Crystal	Case	Theory	Remark	Result
H/Si(110) at a coverage of one H on every top-layer Si atom	etch step (*Si)(*SiH)2SiF + H2O(g) → (*Si)(*SiH)SiF(OH) + *SiH2 (H2O breaking the Si-Si chain bond), periodic slab with a lateral area of 1.25 nm²	r²SCAN+rVV10	this method missed its lab check on barriers	activation energy from the adsorbed state 1.82 eV; transition-state energy relative to the separated reactants 1.59 eV; backward activation energy Ea,b 1.63 eV
a-SiO₂ slab with 4.1 surface OH per nm²	reaction HCOOH → O2CH* + H* (by O-H scission, opening one of the surface's Si-O bonds), lateral cell area: 1.45 nm²	rev-vdW-DF2//r²SCAN+rVV10	r2SCAN+rVV10 missed its lab check on barriers; a lower path may exist; one patch of a glass that a learned potential made; the slab has a lower form	activation barrier from the adsorbed state 1.16 eV; transition-state energy relative to the separated reactants 0.32 eV
otherwise H-passivated Si(001)-2×1 surface	reaction Si2H6(g) → Si2H5* + H* (dissociative adsorption) at the two atoms of one dimer (bare Ge and bare Ge), 2.36 nm² slab cell	rev-vdW-DF2//r²SCAN+rVV10	r2SCAN+rVV10 missed its lab check on barriers	activation energy from the adsorbed state 0.49 eV; transition-state energy relative to the separated reactants 0.11 eV; ΔE‡_rev 1.69 eV; energetic span of the reaction path (largest rise from any state to a later one) 0.49 eV
β-Si3N4(0001) with 6.0 NH2 and 6.0 NH per nm²	etch step (*N)2(*NH)SiF + HCOOH(g) → (*N)2SiF(OCHO)···*NH2 (HCOOH adding across the Si-N back bond (to *NH)), 1.50 nm² cell	RPBE//r²SCAN+rVV10	r2SCAN+rVV10 missed its lab check on barriers; a lower path may exist	activation energy from the adsorbed state 1.38 eV; transition-state energy relative to the separated reactants 1.25 eV; reverse barrier from an intermediate 0.38 eV